DFT results

Q: What does r2SCAN give for TiNiRuRh (Pmmm)?
A: The rigidity modulus is 111 GPa, the Young's modulus is 288 GPa, the negative ratio of transverse to axial strain is 0.30, the mass per unit volume is 9.82 g/cm3, the bulk modulus is 244 GPa and the universal anisotropy index A^U is 1.6.

Q: What does r2SCAN give for MnPd9Bi2 (P4/mmm)?
A: The rigidity modulus is 50.4 GPa, the Young's modulus is 136 GPa, the negative ratio of transverse to axial strain is 0.35, the mass per unit volume is 12 g/cm3, the bulk modulus is 148 GPa and the universal anisotropy index A^U is 0.26.

Task: estimate the r2SCAN+rVV10 result for GdPSeS3 (P21/m).
Answer: rigidity modulus 10.7 GPa, Young's modulus 28.4 GPa, negative ratio of transverse to axial strain 0.32, mass per unit volume 4.19 g/cm3, bulk modulus 22.7 GPa and universal anisotropy index A^U 4.0

Q: What does r2SCAN give for Ba2CuHgO4 (P4/mmm)?
A: The rigidity modulus is 25.6 GPa, the Young's modulus is 68.7 GPa, the negative ratio of transverse to axial strain is 0.34, the mass per unit volume is 6.87 g/cm3, the bulk modulus is 71.2 GPa and the universal anisotropy index A^U is 2.8.
In the lab, Ba2CuHgO4 (Hg-1201, P4/mmm) shows a bulk modulus of 69.4 GPa (optimally doped).

Task: estimate the r2SCAN result for Zr2Ta2C3 (C2/m).
Answer: rigidity modulus 150 GPa, Young's modulus 366 GPa, negative ratio of transverse to axial strain 0.22, mass per unit volume 10.1 g/cm3, bulk modulus 217 GPa and universal anisotropy index A^U 0.26

Task: estimate the r2SCAN result for BaCaAu2As2 (P-3m1).
Answer: rigidity modulus 34.6 GPa, Young's modulus 87.9 GPa, negative ratio of transverse to axial strain 0.27, mass per unit volume 8.06 g/cm3, bulk modulus 59.4 GPa and universal anisotropy index A^U 0.77

Task: estimate the r2SCAN result for Sr3Rh4Ga4 (I-43m).
Answer: rigidity modulus 36.8 GPa, Young's modulus 97.4 GPa, negative ratio of transverse to axial strain 0.32, mass per unit volume 6.82 g/cm3, bulk modulus 91.9 GPa and universal anisotropy index A^U 0.01

Q: What does r2SCAN give for La2Ni3GaSi4 (P-4m2)?
A: The rigidity modulus is 68.1 GPa, the Young's modulus is 172 GPa, the negative ratio of transverse to axial strain is 0.27, the mass per unit volume is 6.37 g/cm3, the bulk modulus is 123 GPa and the universal anisotropy index A^U is 0.32.

Task: estimate the r2SCAN result for Zr3Mn2Pd (P4/mmm).
Answer: rigidity modulus 36.7 GPa, Young's modulus 97.7 GPa, negative ratio of transverse to axial strain 0.33, mass per unit volume 7.21 g/cm3, bulk modulus 95.4 GPa and universal anisotropy index A^U 2.4

Q: What does r2SCAN give for Ta4Co2N (Fd-3m)?
A: The rigidity modulus is 121 GPa, the Young's modulus is 314 GPa, the negative ratio of transverse to axial strain is 0.30, the mass per unit volume is 14.7 g/cm3, the bulk modulus is 261 GPa and the universal anisotropy index A^U is 0.02.

Task: estimate the r2SCAN result for CaPdZn4 (F-43m).
Answer: rigidity modulus 50.1 GPa, Young's modulus 127 GPa, negative ratio of transverse to axial strain 0.27, mass per unit volume 7.13 g/cm3, bulk modulus 90.2 GPa and universal anisotropy index A^U 0.00

Q: What does r2SCAN give for Mn4Fe3Ga2 (P-1)?
A: The rigidity modulus is 44.0 GPa, the Young's modulus is 116 GPa, the negative ratio of transverse to axial strain is 0.31, the mass per unit volume is 7.27 g/cm3, the bulk modulus is 104 GPa and the universal anisotropy index A^U is 8.8.

Q: What does r2SCAN+rVV10 give for Y6GaTe3S2 (C2/m)?
A: The rigidity modulus is 45.3 GPa, the Young's modulus is 113 GPa, the negative ratio of transverse to axial strain is 0.24, the mass per unit volume is 5.65 g/cm3, the bulk modulus is 73.1 GPa and the universal anisotropy index A^U is 1.1.

Task: estimate the r2SCAN result for tetragonal AgGaS2.
Answer: rigidity modulus 20.2 GPa, Young's modulus 55.2 GPa, negative ratio of transverse to axial strain 0.37, mass per unit volume 4.66 g/cm3, bulk modulus 68.2 GPa and universal anisotropy index A^U 0.72
Measurements on it find a shear modulus of 19 GPa, a Young's modulus of 52 GPa, a Poisson's ratio of 0.37, a density of 4.72 g/cm³ (chalcopyrite, X-ray) and a bulk modulus of 60 GPa (chalcopyrite).

Q: What does r2SCAN give for LiScGeO4 (Pnma)?
A: The rigidity modulus is 62.7 GPa, the Young's modulus is 157 GPa, the negative ratio of transverse to axial strain is 0.25, the mass per unit volume is 3.95 g/cm3, the bulk modulus is 104 GPa and the universal anisotropy index A^U is 0.09.

Q: What does r2SCAN give for Mo5Re24 (I-43m)?
A: The rigidity modulus is 95.6 GPa, the Young's modulus is 263 GPa, the negative ratio of transverse to axial strain is 0.38, the mass per unit volume is 18.7 g/cm3, the bulk modulus is 360 GPa and the universal anisotropy index A^U is 0.21.

Q: What does r2SCAN give for spinel CuCo2Se4 (Fd-3m)?
A: The rigidity modulus is 38.1 GPa, the Young's modulus is 102 GPa, the negative ratio of transverse to axial strain is 0.33, the mass per unit volume is 6.70 g/cm3, the bulk modulus is 102 GPa and the universal anisotropy index A^U is 0.02.

Q: What does r2SCAN give for EuPd (Cmcm)?
A: The rigidity modulus is 23.3 GPa, the Young's modulus is 61.3 GPa, the negative ratio of transverse to axial strain is 0.31, the mass per unit volume is 8.64 g/cm3, the bulk modulus is 54.7 GPa and the universal anisotropy index A^U is 0.41.

Q: What does r2SCAN give for Y6RhSe3S2 (C2/m)?
A: The rigidity modulus is 45.4 GPa, the Young's modulus is 114 GPa, the negative ratio of transverse to axial strain is 0.26, the mass per unit volume is 5.60 g/cm3, the bulk modulus is 79.5 GPa and the universal anisotropy index A^U is 0.77.

Task: estimate the r2SCAN result for La2RuSn4 (Amm2).
Answer: rigidity modulus 28.8 GPa, Young's modulus 75.8 GPa, negative ratio of transverse to axial strain 0.32, mass per unit volume 7.49 g/cm3, bulk modulus 68.5 GPa and universal anisotropy index A^U 0.33

Q: What does r2SCAN+rVV10 give for AgCu2Cl6 (P-1)?
A: The rigidity modulus is 13.3 GPa, the Young's modulus is 33.7 GPa, the negative ratio of transverse to axial strain is 0.26, the mass per unit volume is 3.76 g/cm3, the bulk modulus is 23.3 GPa and the universal anisotropy index A^U is 0.87.

Task: estimate the r2SCAN+rVV10 result for La8SiTe4S3 (R-3m).
Answer: rigidity modulus 36.7 GPa, Young's modulus 93.3 GPa, negative ratio of transverse to axial strain 0.27, mass per unit volume 6.03 g/cm3, bulk modulus 67.4 GPa and universal anisotropy index A^U 1.9

Task: estimate the r2SCAN+rVV10 result for CuPt3O8 (R-3m).
Answer: rigidity modulus 45.2 GPa, Young's modulus 115 GPa, negative ratio of transverse to axial strain 0.28, mass per unit volume 9.33 g/cm3, bulk modulus 55.0 GPa and universal anisotropy index A^U 7.4

Task: estimate the r2SCAN result for ZrNi4Au (F-43m).
Answer: rigidity modulus 95.8 GPa, Young's modulus 248 GPa, negative ratio of transverse to axial strain 0.30, mass per unit volume 11.1 g/cm3, bulk modulus 202 GPa and universal anisotropy index A^U 0.06

Q: What does r2SCAN give for LaMgAg4Zn2 (R-3m)?
A: The rigidity modulus is 20.0 GPa, the Young's modulus is 54.9 GPa, the negative ratio of transverse to axial strain is 0.37, the mass per unit volume is 7.59 g/cm3, the bulk modulus is 70.5 GPa and the universal anisotropy index A^U is 3.1.

Task: estimate the r2SCAN+U result for CoAl2O4 (Fd-3m).
Answer: rigidity modulus 100 GPa, Young's modulus 260 GPa, negative ratio of transverse to axial strain 0.30, mass per unit volume 4.41 g/cm3, bulk modulus 211 GPa and universal anisotropy index A^U 0.80
As measured, CoAl2O4 (Fd-3m) has a Young's modulus of 285 GPa (ceramic, 298 K, extrapolated to zero porosity) and a density of 4.37 g/cm³ (cubic).

Q: What does r2SCAN give for SrMg2CuAu4 (R-3m)?
A: The rigidity modulus is 19.3 GPa, the Young's modulus is 52.8 GPa, the negative ratio of transverse to axial strain is 0.37, the mass per unit volume is 10.1 g/cm3, the bulk modulus is 66.7 GPa and the universal anisotropy index A^U is 2.4.

Task: estimate the r2SCAN result for Hf2NiPd3Al2 (P3m1).
Answer: rigidity modulus 60.1 GPa, Young's modulus 161 GPa, negative ratio of transverse to axial strain 0.34, mass per unit volume 10.1 g/cm3, bulk modulus 166 GPa and universal anisotropy index A^U 0.13

Q: What does r2SCAN give for Ba4Zn3Si (Pmm2)?
A: The rigidity modulus is 10.2 GPa, the Young's modulus is 26.8 GPa, the negative ratio of transverse to axial strain is 0.32, the mass per unit volume is 4.75 g/cm3, the bulk modulus is 23.7 GPa and the universal anisotropy index A^U is 0.66.

Q: What does r2SCAN+rVV10 give for Au2(SeO3)2(SeO4) (Cmc21)?
A: The rigidity modulus is 20.7 GPa, the Young's modulus is 53.5 GPa, the negative ratio of transverse to axial strain is 0.29, the mass per unit volume is 6.03 g/cm3, the bulk modulus is 35.7 GPa and the universal anisotropy index A^U is 7.0.

Q: What does r2SCAN+U give for Zn2FeCr3O8 (R-3m)?
A: The rigidity modulus is 77.3 GPa, the Young's modulus is 205 GPa, the negative ratio of transverse to axial strain is 0.32, the mass per unit volume is 5.35 g/cm3, the bulk modulus is 195 GPa and the universal anisotropy index A^U is 0.26.

Task: estimate the r2SCAN result for RbLaF4 (Pnma).
Answer: rigidity modulus 25.7 GPa, Young's modulus 67.4 GPa, negative ratio of transverse to axial strain 0.31, mass per unit volume 4.96 g/cm3, bulk modulus 58.0 GPa and universal anisotropy index A^U 0.32